Q: What does rev-vdW-DF2 give for inward hopping of F at the Mo (111) facet (the most weakly bound atom of an adsorbed layer of 5.8 F atoms/nm² (3 per cell), with the others left on the surface, from its most stable site up to 2.15 Å deep to that 2.15 to 4.3 Å deep) (remark: not checked against measurements)?
A: The effective barrier for the overall process, ZPE not included is 0.39 eV, the ΔZPE‡ is 0 eV and the pre-exponential factor at 300 °C is 3.5e+12 s⁻¹.

Q: What does r2SCAN+rVV10 on rescaled rev-vdW-DF2 geometries give for Mg substituting for one Ni atom at a depth of 3.3 Å in Ni/Si-terminated NiSi(010) (axes b < a < c) (remark: the same calculation in rev-vdW-DF2 missed its lab check on pure metals)?
A: The substitution energy ΔE_sub (Mg source: solid Mg, Ni sink: bulk ferromagnetic Ni) is 2.58 eV and the ΔE_seg (this site minus the equivalent site at 5.0 Å depth) is -0.13 eV.

Q: What does DFT-r2SCAN give for a Ga atom (bonded to 4 O at 1.82 to 1.84 Å) in amorphous indium gallium zinc oxide with an atomic ratio of In:Ga:Zn = 2:1:3 (defect-free, quenched sample 5) (remark: such values missed their lab check; a learned potential made the glass; the sign means little, as η is near 1)?
A: The ⁷¹Ga quadrupole coupling C_Q (eQV_zz/h) is 13.0 MHz and the quadrupole asymmetry parameter η is 0.95.

Q: What does RPBE ΔSCF on r2SCAN+rVV10 geometries give for a Cl atom (bonded to Mo) of intact adsorbed MoOCl4 on bare CoSi2(111), ending in a Si-Co-Si trilayer (coverage 0.91 per nm²) (remark: not checked against measurements; partly dissociated, with a bond stretched by over 18%; at best metastable, as a reacted form is lower; a charge-transfer final state, so the main line may lie higher)?
A: The Cl 2p3/2 binding energy shift relative to Cl bonded to Mo in gas-phase MoOCl4 (work function of the adsorbate-free surface added) is -2.96 eV.

Q: What does ωB97M-V/C-PCM//B3LYP-D4 give for HBr-mediated Ga–As bond scission in the GaAs model cluster GaCl2(H2O)-AsH2 in water (3 further explicit waters, etchant at 1 mol/L, its parts already together, an alternative to the lowest path found, a path on which the metal first binds the new group) (remark: this method missed its lab check; the metal has fewer neighbors than in many solids, so may react far more easily than its film; the metal may hold too few waters; ωB97M-V's barriers on metals are below measured ones)?
A: The Gibbs free energy barrier at 25 °C (largest rise from the reactants or any preceding minimum) is 56.3 kJ mol⁻¹.

Q: What does DFT-HSE06 give for a complex of lanthanum replacing hafnium and zirconium replacing hafnium in monoclinic hafnium oxide (charge +2, spin 3/2, about C1 symmetry, nucleus: O with 1 Zr at 2.10 Å, 2 Hf at 2.10 to 2.24 Å and 1 O at 2.31 Å, 8.02 Å from the atom with the most spin)?
A: The ¹⁷O principal hyperfine coupling constant (smallest in magnitude) is 4.44 MHz, the ¹⁷O HFC principal value A_ii (second largest in magnitude) is 4.98 MHz, the largest-magnitude principal value of the ¹⁷O hyperfine tensor is -63.3 MHz and the core contribution to the ¹⁷O Fermi contact term is 19.5 MHz.

Task: estimate the TASK result for interstitial C near the interface of nitrided SiO2 on 4H-SiC(11-20) (0.9 Å into the amorphous SiO2 from interface 2, bonded to 1 N at charge +2, bonded to 1 H + 1 O + 2 Si at charge -2) (remark: one site in one model; one charge is only metastable; includes a wider rearrangement of the stack; the defect moves or rebonds away from this site; the same calculation in HSE06 missed its lab check).
Answer: (-1/-2) charge transition level above the VBM of 4H-SiC 3.23 eV

Task: estimate the DFT-PBEsol result for the band of the bend of OH bonded to Ga (5 modes per cell) at the reacting site before the step O-H* + MoO2Cl2 → O-MoO2Cl* + HCl on GaAs(110) with 1 ML OH atop surface Ga and 1 ML H atop surface As (one per site) (1.4 nm² cell) (remark: not checked against measurements).
Answer: IR band intensity per simulation cell (electric field along the surface normal) 92 km/mol

Task: estimate the r2SCAN+rVV10 result for the W_6 cluster on α-cristobalite SiO2(101) with 4.9 Si-CH3 groups per nm² (remark: this method missed its lab check; reactions weren't searched for, so a lower one may exist).
Answer: energy of a surface-bond-breaking form relative to the ground-state intact form -1.81 eV

Task: estimate the PBEsol on r2SCAN geometries result for interstitial cadmium diffusion in vanadium aluminum carbide (P63/mmc, hexagonal) (remark: not checked against measurements).
Answer: migration energy in the (001) plane 0.21 eV, upper bound on the 3D migration barrier 7.94 eV and solution energy at the highest saddle point, relative to bulk Cd 4.83 eV

Q: What does DFT-r2SCAN give for (100) cleavage of boron nitride (F-43m, cubic) (cut between atomic planes 0.90 Å apart, with B outermost on one side and N on the other) (remark: may depend on the slab's thickness)?
A: The maximum local magnetic moment at large rigid separation is 0.23 μB.

Q: What does a mean-field microkinetic model on r2SCAN+rVV10//rev-vdW-DF2 (worse than guessing on published processes) give for thermal ALD of TiSi2 films on a (021)-oriented, Si-terminated C49-TiSi2 substrate (axes a < c < b) by successive exposures to Ti(CH3)Cl3 and SiH2Cl2 (doses: 10 Pa for 2 s then 100 Pa for 10 s, with 5 s purges) (remark: this model missed its lab check; the model has no sink for the precursor's carbon, so any that stays limits growth; some by-products' volatility is assumed; saturation is unsure, as dense layers rebuild the surface; no growth of TiSi2, with solid C favoured; that may be false, as this functional puts deposition too far uphill)?
A: The net Si atom uptake per ALD cycle at 200 °C is 0.00 atoms/nm², the net Ti atom uptake per ALD cycle at 200 °C is 0.00 atoms/nm², the net Si atom uptake per ALD cycle at 300 °C is 0.00 atoms/nm², the net Ti atom uptake per ALD cycle at 300 °C is 0.00 atoms/nm², the net Si atom uptake per ALD cycle at 400 °C is 0.00 atoms/nm² and the net Ti atom uptake per ALD cycle at 400 °C is 0.00 atoms/nm².

Q: What does DD-r2SCAN give for Cu on Ti's site in rutile TiO2 (P42/mnm) (net spin 3 μB at charge 0 and 2 μB at charge -1) (remark: the same atoms are lower as another defect; depends on the cell's size; the host itself traps this carrier about as well)?
A: The (0/-1) acceptor level above the valence band is 0.48 eV and the (0/-1) acceptor level below the conduction band is 2.99 eV.

Task: estimate the DD-PBE0 result for vacant O site in amorphous In–Zn oxide (In:Zn = 1:3) (153-atom sample no. 1, Fermi level at the conduction band minimum, against ½O2) (remark: a learned potential made the glass; not checked against measurements).
Answer: min. E_f over sites (charge state +2) 2.16 eV

Q: What does optB86b-vdW on r2SCAN geometries give for vacancy-mediated migration of osmium in titanium carbide (Fm-3m, cubic) (on C's site, paired with a vacancy of C) (remark: not checked against measurements)?
A: The solute–vacancy binding energy (positive = attractive) is 0.77 eV.

Q: What does DFT-r2SCAN give for phosphorus replacing selenium in cubic zinc selenide (net spin 0 μB at charge +1 and 1 μB at charge 0) (remark: one vibration describes it poorly; one charge would lose its carrier to a band; from an extrapolated curve; such barriers missed their lab check, and real ones can be far lower)?
A: The classical h⁺ capture barrier (CCD curve crossing, q_initial = 0) is 0.83 eV.

Q: What does r2SCAN+rVV10//rev-vdW-DF2 give for loss of one H atom from adsorbed CH2CHNCH2 to the surface, forming CH2NCHCH* and H*, on Al-terminated Ni2Al3(10-11) (remark: not checked against measurements)?
A: The reaction energy at infinite separation of the adsorbed species is 0.31 eV.

Task: estimate the r2SCAN on r2SCAN+rVV10 geometries result for a surface Ta atom (bonded to 2 H and 10 Ta, and to Si of the adsorbate; 0.1 Å above the adsorbate-free surface's top heavy atom) beside the adsorbed product of the step SiH3* → SiH2* + H* (earlier: SiH4 dissociates at its bond to H) on adsorbate-free Ta (110) facet (coverage 0.81 per nm²) (remark: the product may have lower forms).
Answer: Ta Bader charge (ground state) 0.40 e and Bader charge on Ta in the core-hole state, including the charge of the hole -0.31 e

Q: What does HSE06//r2SCAN+rVV10 give for the reaction 1/2 I2(g) → I(surface) on initially bare 4H-SiC(11-20), after adsorbing 7.5 I per nm² (1.07 nm² cell) (remark: r2SCAN+rVV10 missed its lab check on metals)?
A: The mean energy of reaction for building up this coverage from zero is -0.85 eV and the mean reaction energy between 3.7 nm⁻² and this coverage is -0.44 eV.

Q: What does transition-state theory with Eckart tunneling on PW6B95-D3(BJ)//ωB97X-D3(BJ) give for the gas-phase protolysis Cu(dmap)2 + CH3OH → Cu(CH3O)(dmap) + Hdmap (Hdmap: 1-dimethylamino-2-propanol, dmap: 1-dimethylamino-2-propoxide) (remark: the same calculation in ωB97M-V missed its lab check on rates; in ωB97M-V at 300 °C it's limited by the products' separation, so only an upper bound; overstated, as the saddle lies below the reactants)?
A: The base-10 logarithm of the limiting high-pressure rate constant k_∞ in cm³ molecule⁻¹ s⁻¹ at 100 °C is -19.0, the base-10 logarithm of the limiting high-pressure rate constant k_∞ in cm³ molecule⁻¹ s⁻¹ at 200 °C is -16.5, the base-10 logarithm of the limiting high-pressure rate constant k_∞ in cm³ molecule⁻¹ s⁻¹ at 300 °C is -15.2 and the base-10 logarithm of the limiting high-pressure rate constant k_∞ in cm³ molecule⁻¹ s⁻¹ at 400 °C is -15.0.

Q: What does DFT-r2SCAN give for the 9 O atoms (those within 4 Å of the defect) at an O vacancy (charge +2; the missing O was bonded to 4 In; nearest metals In at 2.6 Å, In at 2.7 Å, In at 2.7 Å, In at 2.8 Å and Zn at 3.4 Å) in amorphous In-Zn-O with In:Zn = 1:1 (remark: not checked against measurements; a learned potential made the glass; includes a lasting rearrangement of the glass; without the cell's charged background, about 0.2 eV higher per unit of positive charge)?
A: The mean O 1s binding energy shift in the initial-state approximation, relative to the same atoms without the defect is 0.20 eV.

Task: estimate the HSE06 ΔSCF on r2SCAN+rVV10 geometries result for a Cl atom (bonded to Zr of the surface; accepting 2 H bonds from O) of reacted SOCl2 (split into OS (on O and Zr), HCl (with H from the slab, on Zr) and Cl (on Zr)) on ZrO2(-111) (monoclinic, hydroxylated, bridging OH at 4.5 nm⁻²) (coverage 0.75 per nm²) (remark: not checked against measurements; other products may be lower).
Answer: Cl 2p3/2 binding energy minus that of Cl bonded to S in gaseous SOCl2 -4.28 eV

Q: What does DFT-r2SCAN give for an extra Rh atom in amorphous GeS2 (charge 0, mean over cells) (remark: a learned potential made the glass)?
A: The Bader charge of rhodium (Rh) at the saddle point of the diffusion hop is 0.52 e, the saddle-point net spin moment for migration is 1 μB, the shortest interatomic distance to Rh at the migration transition state is 2.31 Å and the network deformation energy of the glass in the activated state of the diffusion hop is 2.37 eV.

Q: What does ωB97M-V/SMD//B3LYP-D4 give for In–O bond scission in InF2(H2O)-OIn(OH)2(H2O), a molecular model of In2O3, via acidic hydrolysis with H3O⁺ in water (3 further explicit waters, etchant at 1 mol/L, hydrolysis) (remark: this method missed its lab check; includes the metal's uptake of water; the metal may hold too few waters; forms with a further bridge, which can be much lower, were left out)?
A: The G_rel of the reactant complex (RC) at 25 °C, with the infinitely separated reactants set to zero is -107.3 kJ mol⁻¹, the ΔG_TS relative to the free reactants for In–O bond scission at 25 °C is -58.0 kJ mol⁻¹ and the ΔG_PC relative to isolated reactants (T = 25 °C) is -77.4 kJ mol⁻¹.